DFT results

- HgCd2SeTe2 (I-4m2), (100) surface, 6.9 Å film: DFT (PBE) electron affinity 4.20 eV